DFT results

r2SCAN meta-GGA run on NbMnRh14 (space group P4/mmm) finished: formation energy from the elements = -0.18 eV/atom
r2SCAN meta-GGA run on tetragonal Ni₄CBi₂ (space group I4/mmm) finished: formation energy from the elements = 0.14 eV/atom
r2SCAN meta-GGA run on tetragonal MgZr₂Ir₉ (space group P4/mmm) finished: formation energy from the elements = -0.57 eV/atom
r2SCAN+rVV10 run on monoclinic C₆H₃KN₂O₄ (space group Cc) finished: formation energy from the elements = -0.66 eV/atom
r2SCAN+U run on cubic SrNpF₆ (space group Fm3̄m) finished: formation energy from the elements = -4.02 eV/atom
r2SCAN+rVV10 run on cubic La₃ZnO (space group Pm3̄m) finished: formation energy from the elements = -1.36 eV/atom
r2SCAN+rVV10 run on rhombohedral KPbSCl (space group R3m) finished: formation energy from the elements = -1.40 eV/atom
r2SCAN+rVV10 run on triclinic C₁₃H₁₀Cl₂N₂O (space group P1̄) finished: formation energy from the elements = -0.09 eV/atom
r2SCAN+rVV10 run on monoclinic Y(OH)₂I (space group P2₁/m) finished: formation energy from the elements = -2.07 eV/atom
r2SCAN meta-GGA run on Y6C2PSe3 (space group C2/m) finished: formation energy from the elements = -1.62 eV/atom
r2SCAN meta-GGA run on hexagonal La₃NiRh₂Sn₃ (space group P6̄2m) finished: formation energy from the elements = -0.85 eV/atom
r2SCAN+rVV10 run on trigonal CsLiZrCl₆ (space group P3̄1c) finished: formation energy from the elements = -2.24 eV/atom
r2SCAN meta-GGA run on Ca2Ni4GaSi3 (space group P-4m2) finished: formation energy from the elements = -0.59 eV/atom
r2SCAN meta-GGA run on orthorhombic Ba₈NiAu₃ (space group C222) finished: formation energy from the elements = -0.40 eV/atom
r2SCAN meta-GGA run on Sc7C2Bi3 (space group Cmmm) finished: formation energy from the elements = -0.76 eV/atom
r2SCAN meta-GGA run on hexagonal Nb₄GaGeC₂ (space group P6̄m2) finished: formation energy from the elements = -0.59 eV/atom
r2SCAN meta-GGA run on ScAu5Zn6 (space group Immm) finished: formation energy from the elements = -0.30 eV/atom
r2SCAN+rVV10 run on triclinic BrCl₃F₄ (space group P1̄) finished: formation energy from the elements = -0.57 eV/atom
r2SCAN meta-GGA run on orthorhombic Ni₅Rh₆Ga (space group Immm) finished: formation energy from the elements = -0.07 eV/atom
r2SCAN meta-GGA run on tetragonal FePdSi (space group P4/nmm) finished: formation energy from the elements = -0.37 eV/atom
r2SCAN+rVV10 run on monoclinic Nb₃MoTe₈ (space group Pm) finished: formation energy from the elements = -0.48 eV/atom
r2SCAN+rVV10 run on tetragonal K₄Mg₃Cl₁₀ (space group I4/mmm) finished: formation energy from the elements = -2.27 eV/atom
r2SCAN meta-GGA run on tetragonal SrLaPt₂ (space group P4/mmm) finished: formation energy from the elements = -1.05 eV/atom
r2SCAN+rVV10 run on Y2ZnTe4 (space group Pnma) finished: formation energy from the elements = -1.32 eV/atom